Calculated properties

Within r²SCAN, AlInY₂ (space group Amm2, #38) (in the Y₂InSn lattice) is found to have a total EPC strength λ of 0.412 and a mean free path of electrons at 300 K of 3.768 nm.

Lu₂AsBi (space group R3̄m, #166) (biaxially strained by +2.4% in the (0001) plane) was studied in CHGNet 0.3.0 (machine-learned potential), where its E_strain equals 2.832 meV/atom and its average in-plane stress (σ_xx + σ_yy)/2 (tensile > 0) equals 0.679 GPa.

H3OCl (space group R3m) was studied in SevenNet-0+D3(BJ) (machine-learned potential), where its enthalpy of formation equals -1.01 eV per atom.

Within PBEsol, ilmenite-type MgSiO₃ (applied [112̄0]–[0001] shear of +4.5%) is found to have an E_strain of 5.689 meV/atom and a tangential stress of 4.579 GPa.

Zn₃MgSe₃Te (space group P3m1, #156) was studied in MN15-L, where its conduction-band effective mass equals 0.16 mₑ.

Cd₃Mg₂S₅ (space group R3m, #160) (biaxially strained by +1.5% in the (0001) plane) was studied in r²SCAN, where its ε_⊥ (normal to the (0001) plane) equals -1.263 %.

Within r²SCAN, Rh₃NiMn₂Sc₂ (space group Fmmm, #69) is found to have a mean separation ⟨d⟩ between nickel and its 8 closest neighbors of 2.688 Å.

SnCuScS₃ (space group Ama2, #40) was studied in PET-OMat-S (machine-learned potential), where its enthalpy of formation equals -0.99 eV per atom.

Within PET-OMat-S (machine-learned potential), MgCd3Zn3S7 (space group R3m) is found to have an elastic constant C44 of 19.80 GPa, a Voigt-Reuss-Hill Poisson ratio ν_VRH of 0.326, a polycrystalline longitudinal sound velocity of 4.692 km s⁻¹, a polycrystalline transverse sound velocity of 2.382 km s⁻¹ and a Θ_D (elastic) of 279.2 K.

Within HSE06, NdOs2Al2B (space group P4/mmm) is found to have a net magnetization of 0.58 Bohr magnetons per atom.

Rh₄Cu₃Ge₂ (space group P3̄m1, #164) was studied in MS0, where its calculated E_gap equals 0.00 eV.

Within vdW-DF, AlGaNSb (space group Cc, #9) is found to have a cell volume per atom of 19.6 Å^3/atom.